First-principles data

TiAs [Fm$\bar{3}$m]
functional: DFT (r2SCAN)
largest atomic moment: 0.39 μB
magnetisation: 0.00 T
size of the spin polarisation at Fermi level: 0.00 %
lead of parallel spins over the best other order: -7 meV per magnetic atom

Ce$_{2}$BiN [P4/nmm]
functional: DFT (r2SCAN)
remark: the magnetic order is undecided
largest atomic moment: 0.92 μB
magnetisation: 0.21 T
size of the spin polarisation at Fermi level: 85 %
lead of parallel spins over the best other order: 3 meV per magnetic atom